Computed values

- K₂Tl₂V₂O₇ (P3̄m1), nitrogen incorporated on the oxygen sublattice: r²SCAN, against HSE06's band edges dopant acceptor level above the valence-band top 0.78 eV, defect's deepest level, from the nearer band edge 0.78 eV